PtPd2Zn6 [C2/m], -0.75% biaxial strain in the (001) plane by SevenNet-l3i5 (machine-learned potential) => volume 14.6 Å³ per atom
Ti4WC4N [R-3m] by GGA-PBEsol => volume 9.8 Å³ per atom
Ag3Cu4Rh [No. 25] by GGA-PBEsol => volume 13.7 Å³ per atom
CaZn2O3 [I-4m2] by rigid-ion Morse (force field) => volume 13.6 Å³ per atom